First-principles data

r2SCAN+rVV10 gives the etch step (*Si)2(*SiCl)GeCl → the surface without it + GeCl2(g) (GeCl2 leaving, with its neighbour's Cl; Ge in place of the reacting Si atom) on (2×1)-reconstructed Si(100) carrying one Cl on every dimer atom (1.18 nm² slab cell) (remark: this method missed its lab check on barriers; a spin crossing wasn't calculated; for the first to leave a perfect terrace; other bonds change too; the products lie above the transition state; the saddle covers only part of the step) an overall energy barrier, desorption included (largest energy rise from any state to any later state) of 5.09 eV. r2SCAN+rVV10 on rescaled rev-vdW-DF2 geometries predicts that outward diffusion of B at the Ru(0001) surface (1.7 B atoms/nm², from its most stable site up to 2.15 Å deep to that on the surface) (remark: not checked against measurements) has an overall barrier height excluding zero-point energy of 1.11 eV. HSE06-D3(BJ)//r2SCAN+rVV10 predicts that the etch step (*O)SiF3 + NH3(g) → *OH + SiF3(NH2)(g) (NH3 breaking the last Si-O back bond; once the site has reacted with 1 HF) on α-quartz SiO2(0001) with 9.7 geminal silanols per nm² (1.44 nm² cell) (remark: r2SCAN+rVV10 missed its lab check on barriers; a better way to the gas may need less; a higher saddle may lie on the way) has an overall activation energy (maximum energy rise from any state to any later state, desorption included) of 1.57 eV. ωB97M-V//r2SCAN+rVV10 predicts that the ligand transfer F* + SiCl2(CH3)2 → Cl* + SiFCl(CH3)2, which hands Cl to a top Zr atom (originally bonded to 5 F and 3 O) on fluorinated monoclinic ZrO2(-111) surface at a F coverage of 18.0 nm⁻² (1.33 nm² slab cell) (remark: r2SCAN+rVV10 missed its lab check on barriers; the product has a lower form; the starting site has a lower form; the surface is metastable, as it has a lower form) has an overall energy barrier, desorption included (largest energy rise from any state to any later state) of 1.33 eV. RPBE//r2SCAN+rVV10 predicts that the etch step *ReF + *F → ReF2(g) (the Re is an adatom, and takes F from the terrace) on Re(0001) with 1.0 F/nm² on the terrace (1.05 nm² slab cell) (remark: not checked against measurements; a higher saddle may lie on the way; the open-shell product is less sure) has an overall energy barrier, desorption included (largest energy rise from any state to any later state) of 4.66 eV. HSE06-D3(BJ)//r2SCAN+rVV10 gives the etch step *Hf + *OH + HCl(g) → *Hf-Cl + H2O(g) (HCl turning OH into H2O; once the site has reacted with 1 HCl) on unmodified (-111) face of monoclinic-phase HfO2 (1.31 nm² slab cell) (remark: not checked against measurements; a barrierless path may exist; other bonds change too) an overall energy barrier, desorption included (largest energy rise from any state to any later state) of 0.65 eV. BEEF-vdW on rescaled rev-vdW-DF2 geometries gives migration of the C atom deeper into Ir at its (111) surface (carbon at 1.7 atoms per nm², moving from its lowest energy minimum at depths up to 2.15 Å to its lowest at depths of 2.15 to 4.3 Å) an overall barrier height excluding zero-point energy of 2.82 eV. r2SCAN+rVV10 on rescaled rev-vdW-DF2 geometries gives outward diffusion of B at the Si-terminated CoSi2(111) surface (2.0 B atoms/nm², from its most stable site 2.58 to 5.16 Å deep to that up to 2.58 Å deep) (remark: not checked against measurements; the thin clean slab is slightly more stable with its upper planes slid) an overall barrier height excluding zero-point energy of 0.51 eV.